Calculated properties

We ran r2SCAN on Na2LiMoO3F3 [R3] (remark: doubtful: the cell and its end members may not have kept one structure) and found that its mixing enthalpy with respect to R3 Na3MoO3F3 and R3 Li3MoO3F3 is 8.138 meV/atom.